Relaxed structures from a DFT study of a neutral In atom on Si's site in clean Si(001)-2×1, strained by +3.0% in its plane

They can include metastable forms and reference structures, such as a clean host or a free molecule. Learned potentials proposed many of the starting structures, and made any amorphous part.

A slab (H32InSi223, net moment 3 μB), relaxed in r2SCAN+rVV10 with the first 64 atoms held:
256
Lattice="15.836 0 0 0 15.836 0 0 0 30" pbc="T T F"
H 1.154 1.98 6
H 2.805 1.98 6
H 5.113 1.98 6
H 6.764 1.98 6
H 9.072 1.98 6
H 10.723 1.98 6
H 13.031 1.98 6
H 14.682 1.98 6
H 1.154 5.939 6
H 2.805 5.939 6
H 5.113 5.939 6
H 6.764 5.939 6
H 9.072 5.939 6
H 10.723 5.939 6
H 13.031 5.939 6
H 14.682 5.939 6
H 1.154 9.898 6
H 2.805 9.898 6
H 5.113 9.898 6
H 6.764 9.898 6
H 9.072 9.898 6
H 10.723 9.898 6
H 13.031 9.898 6
H 14.682 9.898 6
H 1.154 13.857 6
H 2.805 13.857 6
H 5.113 13.857 6
H 6.764 13.857 6
H 9.072 13.857 6
H 10.723 13.857 6
H 13.031 13.857 6
H 14.682 13.857 6
Si 0 1.98 6.942
Si 3.959 1.98 6.942
Si 7.918 1.98 6.942
Si 11.877 1.98 6.942
Si 0 5.939 6.942
Si 3.959 5.939 6.942
Si 7.918 5.939 6.942
Si 11.877 5.939 6.942
Si 0 9.898 6.942
Si 3.959 9.898 6.942
Si 7.918 9.898 6.942
Si 11.877 9.898 6.942
Si 0 13.857 6.942
Si 3.959 13.857 6.942
Si 7.918 13.857 6.942
Si 11.877 13.857 6.942
Si 0 0 8.273
Si 3.959 0 8.273
Si 7.918 0 8.273
Si 11.877 0 8.273
Si 0 3.959 8.273
Si 3.959 3.959 8.273
Si 7.918 3.959 8.273
Si 11.877 3.959 8.273
Si 0 7.918 8.273
Si 3.959 7.918 8.273
Si 7.918 7.918 8.273
Si 11.877 7.918 8.273
Si 0 11.877 8.273
Si 3.959 11.877 8.273
Si 7.918 11.877 8.273
Si 11.877 11.877 8.273
Si 1.981 0.001 9.596
Si 5.939 0 9.604
Si 9.897 0 9.597
Si 13.856 0 9.604
Si 1.98 3.959 9.597
Si 5.939 3.959 9.603
Si 9.897 3.959 9.597
Si 13.856 3.959 9.604
Si 1.98 7.918 9.597
Si 5.939 7.917 9.604
Si 9.898 7.918 9.597
Si 13.856 7.917 9.605
Si 1.979 11.879 9.599
Si 5.939 11.877 9.605
Si 9.897 11.877 9.598
Si 13.856 11.877 9.605
Si 1.981 1.98 10.92
Si 5.94 1.98 10.933
Si 9.897 1.98 10.921
Si 13.855 1.979 10.934
Si 1.98 5.938 10.923
Si 5.939 5.937 10.935
Si 9.897 5.938 10.923
Si 13.856 5.937 10.935
Si 1.98 9.897 10.922
Si 5.939 9.897 10.934
Si 9.897 9.896 10.923
Si 13.856 9.897 10.935
Si 1.98 13.861 10.926
Si 5.94 13.857 10.935
Si 9.896 13.857 10.922
Si 13.854 13.857 10.935
Si 0.008 1.979 12.252
Si 3.953 1.98 12.254
Si 7.926 1.98 12.256
Si 11.867 1.981 12.255
Si 0.007 5.936 12.257
Si 3.952 5.936 12.257
Si 7.925 5.937 12.258
Si 11.869 5.938 12.257
Si 0.008 9.896 12.256
Si 3.953 9.896 12.256
Si 7.925 9.895 12.257
Si 11.869 9.897 12.257
Si 0.005 13.862 12.256
Si 3.955 13.858 12.259
Si 7.926 13.858 12.259
Si 11.866 13.859 12.258
Si 0 0.006 13.587
Si 3.951 0.004 13.586
Si 7.926 0.003 13.587
Si 11.858 0.005 13.586
Si 0.014 3.954 13.582
Si 3.953 3.956 13.586
Si 7.931 3.957 13.586
Si 11.866 3.958 13.586
Si 0.008 7.915 13.585
Si 3.947 7.916 13.584
Si 7.924 7.916 13.587
Si 11.864 7.917 13.585
Si 0.018 11.88 13.577
Si 3.955 11.875 13.585
Si 7.932 11.876 13.584
Si 11.868 11.878 13.583
Si 5.94 0.008 14.896
Si 9.891 0.01 14.944
Si 13.842 0.018 14.895
Si 1.983 3.948 14.934
Si 5.944 3.957 14.892
Si 9.898 3.96 14.941
Si 13.86 3.958 14.885
Si 1.978 7.91 14.936
Si 5.932 7.914 14.892
Si 9.895 7.916 14.937
Si 13.853 7.918 14.891
Si 1.986 11.872 14.934
Si 5.946 11.874 14.891
Si 9.899 11.877 14.938
Si 13.865 11.887 14.875
Si 1.975 15.829 14.927
Si 5.944 1.987 16.223
Si 13.831 1.998 16.227
Si 5.937 5.934 16.21
Si 13.859 5.93 16.203
Si 5.942 9.893 16.211
Si 13.866 9.912 16.191
Si 5.94 13.858 16.204
Si 13.864 13.867 16.192
Si 1.971 1.963 16.268
Si 9.889 1.989 16.293
Si 1.98 5.926 16.272
Si 9.895 5.939 16.279
Si 1.983 9.89 16.271
Si 9.899 9.894 16.276
Si 1.987 13.853 16.269
Si 9.897 13.86 16.272
Si 11.928 9.917 17.55
Si 11.924 13.876 17.547
Si 3.985 1.951 17.562
Si 7.883 2.001 17.604
Si 11.885 2.021 17.614
Si 15.789 1.966 17.561
Si 3.992 5.912 17.57
Si 7.879 5.942 17.575
Si 11.917 5.939 17.565
Si 15.802 5.925 17.565
Si 3.996 9.882 17.569
Si 7.885 9.883 17.576
Si 15.802 9.897 17.561
Si 4.001 13.843 17.57
Si 7.88 13.861 17.565
Si 15.806 13.857 17.555
Si 7.886 0.002 18.905
Si 11.95 0.009 18.89
Si 3.964 3.916 18.888
Si 15.757 3.936 18.886
Si 7.836 3.995 18.942
Si 4.031 7.895 18.887
Si 7.896 7.905 18.92
Si 11.989 7.929 18.854
Si 15.81 7.911 18.882
Si 3.996 11.863 18.898
Si 7.851 11.874 18.881
Si 11.926 11.904 18.871
Si 15.788 11.883 18.883
Si 4.031 15.815 18.905
Si 15.804 15.825 18.892
Si 11.848 4.017 18.973
Si 9.929 0.057 20.1
Si 1.934 3.929 20.117
Si 2.003 7.905 20.094
Si 9.987 7.988 20.057
Si 1.965 11.866 20.123
Si 9.885 11.957 20.07
Si 2.001 15.82 20.111
Si 5.871 3.928 20.33
Si 13.829 3.946 20.329
Si 9.803 4.133 20.258
Si 5.949 7.872 20.345
Si 13.894 7.902 20.326
Si 5.926 11.837 20.326
Si 13.851 11.881 20.304
Si 13.881 15.821 20.331
Si 5.968 15.81 20.355
Si 9.93 9.973 21.312
Si 1.961 1.944 21.419
Si 9.896 2.046 21.398
Si 1.915 5.924 21.37
Si 1.997 9.875 21.395
Si 1.97 13.857 21.413
Si 9.909 13.916 21.407
Si 9.952 6.224 21.596
Si 5.978 1.956 21.726
Si 13.842 1.962 21.694
Si 5.767 5.881 21.697
Si 13.906 5.909 21.705
Si 5.952 9.853 21.699
Si 13.908 9.901 21.662
Si 5.973 13.803 21.707
Si 13.852 13.836 21.702
Si 8.108 9.825 22.79
Si 11.818 9.854 22.823
Si 8.099 1.881 22.928
Si 11.757 1.854 22.895
Si 0.087 2.048 22.905
Si 3.87 1.951 22.9
Si 0.12 5.829 22.914
Si 3.721 6.023 22.874
Si 3.852 9.766 22.912
Si 0.139 9.972 22.895
Si 0.103 13.74 22.904
Si 3.876 13.836 22.889
Si 11.766 13.941 22.919
Si 11.883 5.917 22.965
Si 8.042 13.597 22.955
In 7.648 5.483 23.445
Si 8.88 7.685 23.549
Si 2.895 3.96 23.606
Si 0.995 7.903 23.594
Si 2.945 11.814 23.604
Si 10.876 11.862 23.602
Si 8.97 15.632 23.581
Si 10.878 3.875 23.69
Si 0.793 15.813 23.715
Si 11.161 7.904 23.996
Si 3.134 15.81 23.963
Si 8.654 11.679 24.235
Si 0.676 3.932 24.263
Si 3.215 7.894 24.261
Si 0.716 11.853 24.252
Si 11.192 15.808 24.307
Si 8.769 3.49 24.577

A slab (H32InSi223, net moment 1 μB), relaxed in r2SCAN+rVV10 with the first 64 atoms held:
256
Lattice="15.836 0 0 0 15.836 0 0 0 30" pbc="T T F"
H 1.154 1.98 6
H 2.805 1.98 6
H 5.113 1.98 6
H 6.764 1.98 6
H 9.072 1.98 6
H 10.723 1.98 6
H 13.031 1.98 6
H 14.682 1.98 6
H 1.154 5.939 6
H 2.805 5.939 6
H 5.113 5.939 6
H 6.764 5.939 6
H 9.072 5.939 6
H 10.723 5.939 6
H 13.031 5.939 6
H 14.682 5.939 6
H 1.154 9.898 6
H 2.805 9.898 6
H 5.113 9.898 6
H 6.764 9.898 6
H 9.072 9.898 6
H 10.723 9.898 6
H 13.031 9.898 6
H 14.682 9.898 6
H 1.154 13.857 6
H 2.805 13.857 6
H 5.113 13.857 6
H 6.764 13.857 6
H 9.072 13.857 6
H 10.723 13.857 6
H 13.031 13.857 6
H 14.682 13.857 6
Si 0 1.98 6.942
Si 3.959 1.98 6.942
Si 7.918 1.98 6.942
Si 11.877 1.98 6.942
Si 0 5.939 6.942
Si 3.959 5.939 6.942
Si 7.918 5.939 6.942
Si 11.877 5.939 6.942
Si 0 9.898 6.942
Si 3.959 9.898 6.942
Si 7.918 9.898 6.942
Si 11.877 9.898 6.942
Si 0 13.857 6.942
Si 3.959 13.857 6.942
Si 7.918 13.857 6.942
Si 11.877 13.857 6.942
Si 0 0 8.273
Si 3.959 0 8.273
Si 7.918 0 8.273
Si 11.877 0 8.273
Si 0 3.959 8.273
Si 3.959 3.959 8.273
Si 7.918 3.959 8.273
Si 11.877 3.959 8.273
Si 0 7.918 8.273
Si 3.959 7.918 8.273
Si 7.918 7.918 8.273
Si 11.877 7.918 8.273
Si 0 11.877 8.273
Si 3.959 11.877 8.273
Si 7.918 11.877 8.273
Si 11.877 11.877 8.273
Si 1.98 0 9.598
Si 5.939 0 9.604
Si 9.897 0 9.598
Si 13.856 0 9.604
Si 1.98 3.96 9.597
Si 5.939 3.96 9.604
Si 9.897 3.959 9.597
Si 13.856 3.959 9.604
Si 1.98 7.918 9.597
Si 5.939 7.918 9.604
Si 9.898 7.918 9.597
Si 13.856 7.918 9.604
Si 1.98 11.877 9.598
Si 5.939 11.877 9.604
Si 9.897 11.877 9.597
Si 13.856 11.877 9.604
Si 1.981 1.981 10.922
Si 5.939 1.981 10.934
Si 9.897 1.98 10.922
Si 13.856 1.98 10.935
Si 1.98 5.939 10.922
Si 5.939 5.938 10.935
Si 9.897 5.939 10.922
Si 13.856 5.939 10.935
Si 1.981 9.897 10.922
Si 5.939 9.896 10.934
Si 9.897 9.897 10.923
Si 13.856 9.897 10.935
Si 1.98 13.856 10.924
Si 5.939 13.857 10.935
Si 9.896 13.856 10.922
Si 13.854 13.857 10.934
Si 0.009 1.981 12.255
Si 3.953 1.982 12.256
Si 7.926 1.981 12.257
Si 11.868 1.982 12.256
Si 0.008 5.939 12.256
Si 3.953 5.938 12.257
Si 7.926 5.939 12.258
Si 11.868 5.939 12.257
Si 0.008 9.895 12.255
Si 3.953 9.896 12.256
Si 7.925 9.896 12.257
Si 11.869 9.897 12.257
Si 0.005 13.855 12.254
Si 3.954 13.857 12.258
Si 7.925 13.856 12.258
Si 11.867 13.856 12.257
Si 0.01 0 13.58
Si 3.951 0.004 13.584
Si 7.927 0.001 13.585
Si 11.861 0.002 13.583
Si 0.014 3.961 13.584
Si 3.954 3.96 13.587
Si 7.932 3.96 13.587
Si 11.868 3.961 13.587
Si 0.008 7.917 13.586
Si 3.948 7.917 13.586
Si 7.926 7.917 13.588
Si 11.861 7.917 13.586
Si 0.011 11.875 13.581
Si 3.953 11.875 13.585
Si 7.928 11.875 13.585
Si 11.866 11.876 13.585
Si 1.979 -0.001 14.93
Si 5.939 0.004 14.892
Si 9.893 0.004 14.939
Si 13.853 0.003 14.88
Si 1.984 3.961 14.937
Si 5.945 3.961 14.893
Si 9.899 3.962 14.942
Si 13.861 3.962 14.887
Si 1.977 7.917 14.937
Si 5.935 7.915 14.893
Si 9.893 7.916 14.942
Si 13.851 7.917 14.888
Si 1.981 11.877 14.93
Si 5.941 11.873 14.894
Si 9.896 11.873 14.937
Si 13.859 11.873 14.887
Si 5.946 1.984 16.215
Si 13.857 1.981 16.199
Si 5.941 5.938 16.215
Si 13.854 5.94 16.208
Si 5.936 9.891 16.214
Si 13.847 9.893 16.208
Si 5.938 13.858 16.205
Si 13.865 13.859 16.193
Si 1.979 1.977 16.269
Si 9.898 1.983 16.283
Si 1.982 5.939 16.28
Si 9.896 5.939 16.286
Si 1.973 9.901 16.269
Si 9.89 9.895 16.282
Si 1.99 13.856 16.268
Si 9.896 13.855 16.269
Si 11.921 13.855 17.546
Si 3.994 1.973 17.561
Si 7.887 1.991 17.589
Si 11.92 1.986 17.567
Si 15.798 1.977 17.56
Si 3.998 5.94 17.577
Si 7.88 5.94 17.585
Si 11.914 5.94 17.576
Si 15.797 5.94 17.569
Si 3.984 9.903 17.565
Si 7.876 9.886 17.583
Si 11.904 9.892 17.577
Si 15.793 9.898 17.562
Si 4.001 13.854 17.574
Si 7.881 13.854 17.564
Si 15.811 13.861 17.553
Si 4.03 0.002 18.9
Si 15.821 -0.001 18.889
Si 3.986 3.946 18.888
Si 7.857 3.973 18.93
Si 11.907 3.964 18.907
Si 15.764 3.954 18.887
Si 4.007 7.931 18.895
Si 7.875 7.909 18.928
Si 11.917 7.912 18.916
Si 15.792 7.92 18.896
Si 4.001 11.875 18.904
Si 7.847 11.875 18.893
Si 11.921 11.886 18.883
Si 15.78 11.884 18.875
Si 7.892 15.831 18.895
Si 11.96 15.83 18.869
Si 2.011 0.001 20.128
Si 1.949 3.95 20.101
Si 1.984 7.921 20.122
Si 1.959 11.876 20.1
Si 9.882 11.883 20.083
Si 9.942 15.824 20.084
Si 9.889 3.984 20.155
Si 9.902 7.891 20.165
Si 5.894 3.96 20.338
Si 13.839 3.956 20.338
Si 5.928 7.939 20.339
Si 13.865 7.929 20.334
Si 13.854 11.893 20.31
Si 5.97 15.826 20.336
Si 13.891 15.818 20.307
Si 5.927 11.871 20.353
Si 2.001 1.996 21.415
Si 9.966 1.968 21.376
Si 1.911 5.918 21.389
Si 1.985 9.906 21.402
Si 9.899 9.913 21.383
Si 1.99 13.847 21.398
Si 9.919 13.854 21.389
Si 9.94 5.927 21.526
Si 13.858 1.948 21.675
Si 5.95 1.971 21.705
Si 13.849 5.949 21.709
Si 5.746 5.953 21.661
Si 13.896 9.928 21.683
Si 5.951 13.854 21.724
Si 13.881 13.855 21.702
Si 5.963 9.903 21.753
Si 3.864 1.884 22.918
Si 8.078 1.921 22.869
Si 11.796 1.868 22.889
Si 0.093 1.975 22.88
Si 0.07 5.93 22.897
Si 3.731 6.042 22.871
Si 3.84 9.816 22.919
Si 11.807 9.901 22.859
Si 0.133 10.02 22.912
Si 8.1 10.06 22.937
Si 0.138 13.749 22.91
Si 8.06 13.748 22.922
Si 3.845 13.936 22.915
Si 11.788 13.962 22.903
Si 11.818 5.961 22.971
In 7.722 5.955 23.273
Si 1.004 7.96 23.606
Si 2.953 11.877 23.616
Si 10.869 11.928 23.621
Si 1.033 15.798 23.607
Si 9.032 15.756 23.587
Si 3.136 3.955 23.723
Si 8.947 3.846 23.869
Si 8.905 8.08 23.886
Si 0.797 3.947 23.973
Si 11.231 3.887 23.952
Si 11.18 7.981 24.052
Si 3.224 7.924 24.257
Si 0.726 11.884 24.285
Si 8.648 11.92 24.32
Si 3.257 15.828 24.258
Si 11.247 15.828 24.287

A slab (H32InSi223, net moment 1 μB), relaxed in r2SCAN+rVV10 with the first 64 atoms held:
256
Lattice="15.836 0 0 0 15.836 0 0 0 30" pbc="T T F"
H 1.154 1.98 6
H 2.805 1.98 6
H 5.113 1.98 6
H 6.764 1.98 6
H 9.072 1.98 6
H 10.723 1.98 6
H 13.031 1.98 6
H 14.682 1.98 6
H 1.154 5.939 6
H 2.805 5.939 6
H 5.113 5.939 6
H 6.764 5.939 6
H 9.072 5.939 6
H 10.723 5.939 6
H 13.031 5.939 6
H 14.682 5.939 6
H 1.154 9.898 6
H 2.805 9.898 6
H 5.113 9.898 6
H 6.764 9.898 6
H 9.072 9.898 6
H 10.723 9.898 6
H 13.031 9.898 6
H 14.682 9.898 6
H 1.154 13.857 6
H 2.805 13.857 6
H 5.113 13.857 6
H 6.764 13.857 6
H 9.072 13.857 6
H 10.723 13.857 6
H 13.031 13.857 6
H 14.682 13.857 6
Si 0 1.98 6.942
Si 3.959 1.98 6.942
Si 7.918 1.98 6.942
Si 11.877 1.98 6.942
Si 0 5.939 6.942
Si 3.959 5.939 6.942
Si 7.918 5.939 6.942
Si 11.877 5.939 6.942
Si 0 9.898 6.942
Si 3.959 9.898 6.942
Si 7.918 9.898 6.942
Si 11.877 9.898 6.942
Si 0 13.857 6.942
Si 3.959 13.857 6.942
Si 7.918 13.857 6.942
Si 11.877 13.857 6.942
Si 0 0 8.273
Si 3.959 0 8.273
Si 7.918 0 8.273
Si 11.877 0 8.273
Si 0 3.959 8.273
Si 3.959 3.959 8.273
Si 7.918 3.959 8.273
Si 11.877 3.959 8.273
Si 0 7.918 8.273
Si 3.959 7.918 8.273
Si 7.918 7.918 8.273
Si 11.877 7.918 8.273
Si 0 11.877 8.273
Si 3.959 11.877 8.273
Si 7.918 11.877 8.273
Si 11.877 11.877 8.273
Si 1.98 0 9.598
Si 5.939 0.001 9.605
Si 9.897 0.001 9.597
Si 13.856 0.001 9.604
Si 1.98 3.96 9.597
Si 5.939 3.96 9.604
Si 9.897 3.959 9.597
Si 13.856 3.959 9.604
Si 1.98 7.917 9.597
Si 5.939 7.917 9.604
Si 9.897 7.917 9.597
Si 13.856 7.917 9.604
Si 1.98 11.877 9.598
Si 5.939 11.877 9.604
Si 9.897 11.877 9.597
Si 13.856 11.877 9.604
Si 1.981 1.981 10.922
Si 5.94 1.981 10.935
Si 9.897 1.981 10.922
Si 13.856 1.981 10.936
Si 1.98 5.939 10.923
Si 5.94 5.938 10.936
Si 9.897 5.938 10.922
Si 13.856 5.938 10.936
Si 1.981 9.896 10.922
Si 5.939 9.896 10.934
Si 9.897 9.896 10.921
Si 13.856 9.896 10.935
Si 1.98 13.856 10.924
Si 5.939 13.857 10.935
Si 9.896 13.857 10.921
Si 13.854 13.857 10.934
Si 0.009 1.981 12.256
Si 3.954 1.982 12.257
Si 7.926 1.981 12.258
Si 11.868 1.982 12.257
Si 0.008 5.939 12.256
Si 3.953 5.938 12.257
Si 7.926 5.938 12.258
Si 11.867 5.938 12.257
Si 0.008 9.895 12.254
Si 3.953 9.895 12.256
Si 7.926 9.895 12.257
Si 11.867 9.896 12.256
Si 0.005 13.856 12.253
Si 3.954 13.857 12.258
Si 7.926 13.857 12.258
Si 11.865 13.857 12.256
Si 0.009 0 13.58
Si 3.951 0.004 13.584
Si 7.928 0.002 13.585
Si 11.86 0.003 13.583
Si 0.014 3.961 13.585
Si 3.954 3.96 13.588
Si 7.933 3.96 13.588
Si 11.867 3.961 13.588
Si 0.008 7.917 13.586
Si 3.948 7.917 13.586
Si 7.926 7.916 13.588
Si 11.86 7.917 13.586
Si 0.01 11.875 13.579
Si 3.954 11.875 13.583
Si 7.93 11.875 13.584
Si 11.863 11.876 13.582
Si 1.979 -0.001 14.93
Si 5.94 0.004 14.892
Si 9.893 0.005 14.941
Si 13.852 0.003 14.879
Si 1.984 3.961 14.938
Si 5.945 3.961 14.895
Si 9.9 3.962 14.945
Si 13.861 3.962 14.888
Si 1.978 7.917 14.937
Si 5.936 7.915 14.893
Si 9.893 7.916 14.944
Si 13.85 7.916 14.887
Si 1.981 11.877 14.928
Si 5.944 11.873 14.89
Si 9.897 11.872 14.939
Si 13.855 11.873 14.882
Si 5.947 1.983 16.215
Si 13.858 1.98 16.2
Si 5.942 5.938 16.216
Si 13.854 5.94 16.209
Si 5.938 9.893 16.212
Si 13.843 9.894 16.204
Si 5.941 13.856 16.202
Si 13.861 13.857 16.188
Si 1.98 1.976 16.269
Si 9.898 1.984 16.287
Si 1.982 5.94 16.28
Si 9.896 5.939 16.29
Si 1.973 9.902 16.267
Si 9.889 9.894 16.284
Si 1.989 13.855 16.266
Si 9.897 13.855 16.271
Si 11.922 13.855 17.547
Si 15.806 13.859 17.545
Si 3.995 1.973 17.561
Si 7.886 1.993 17.594
Si 11.922 1.985 17.571
Si 15.799 1.977 17.561
Si 3.999 5.941 17.577
Si 7.879 5.94 17.589
Si 11.916 5.94 17.58
Si 15.798 5.941 17.569
Si 3.986 9.905 17.56
Si 7.875 9.885 17.585
Si 11.904 9.89 17.579
Si 15.789 9.9 17.554
Si 4.003 13.853 17.569
Si 7.88 13.855 17.566
Si 3.985 3.946 18.887
Si 7.854 3.973 18.938
Si 11.91 3.963 18.91
Si 15.769 3.954 18.888
Si 4.011 7.936 18.889
Si 7.874 7.909 18.932
Si 11.919 7.911 18.922
Si 15.79 7.928 18.889
Si 4 11.875 18.903
Si 7.846 11.875 18.894
Si 11.92 11.885 18.884
Si 15.774 11.885 18.868
Si 4.034 15.833 18.893
Si 7.891 15.831 18.898
Si 11.963 15.829 18.874
Si 15.819 15.828 18.88
Si 1.952 3.951 20.105
Si 1.983 7.934 20.105
Si 1.952 11.877 20.092
Si 9.881 11.882 20.084
Si 2.011 15.823 20.109
Si 9.943 15.823 20.087
Si 9.89 3.983 20.157
Si 9.902 7.888 20.17
Si 5.888 3.961 20.346
Si 13.844 3.956 20.339
Si 5.925 7.938 20.343
Si 13.87 7.931 20.339
Si 13.853 11.893 20.31
Si 5.967 15.827 20.338
Si 13.897 15.816 20.311
Si 5.926 11.871 20.354
Si 2.007 1.975 21.399
Si 9.968 1.967 21.379
Si 1.919 5.937 21.375
Si 1.981 9.909 21.395
Si 9.9 9.913 21.385
Si 1.985 13.845 21.391
Si 9.919 13.852 21.39
Si 9.943 5.923 21.532
Si 13.869 1.949 21.679
Si 5.941 1.968 21.713
Si 13.859 5.948 21.714
Si 5.738 5.957 21.671
Si 13.898 9.931 21.687
Si 5.95 13.854 21.726
Si 13.884 13.852 21.706
Si 5.964 9.904 21.755
Si 3.846 1.877 22.919
Si 8.075 1.923 22.871
Si 11.802 1.869 22.889
Si 0.116 1.977 22.871
Si 0.091 5.926 22.888
Si 3.715 6.053 22.876
Si 3.837 9.825 22.917
Si 11.807 9.901 22.862
Si 0.135 10.035 22.921
Si 8.101 10.061 22.94
Si 0.14 13.733 22.922
Si 8.061 13.75 22.924
Si 3.841 13.931 22.914
Si 11.788 13.96 22.904
Si 11.824 5.963 22.973
In 7.719 5.956 23.278
Si 1.011 7.976 23.606
Si 2.936 11.879 23.622
Si 10.869 11.928 23.624
Si 1.04 15.781 23.61
Si 9.031 15.759 23.589
Si 3.117 3.958 23.735
Si 8.948 3.848 23.867
Si 0.836 3.947 23.933
Si 11.232 3.888 23.949
Si 8.911 8.079 23.884
Si 11.185 7.981 24.057
Si 3.224 7.939 24.251
Si 0.711 11.883 24.327
Si 8.648 11.921 24.322
Si 3.256 15.818 24.254
Si 11.248 15.829 24.284
